DFT results

amorphous InGaZnO4 cooled from the melt at 270 K/ps, In atom (with a share of the trapped electrons; neighbours O at 2.12, 2.14 and 2.18 Å; nearest metal In at 2.90 Å; 3.11 Å from the defect) at interstitial H (charge -1; as a hydroxyl; nearest metals Ga at 2.5 Å, Ga at 2.6 Å, Zn at 2.6 Å, In at 2.7 Å and Ga at 2.8 Å) by HSE06 on r²SCAN geometries (remark: such values missed their lab check, which had only other elements; a learned potential made the glass; it may ionize in a larger cell; metals trap two of the electrons, and in HSE06 such forms are almost never as stable as charge +1; includes a lasting rearrangement of the glass) -> C_Q(¹¹⁵In) -293 MHz, asymmetry η_Q of the quadrupole coupling tensor 0.16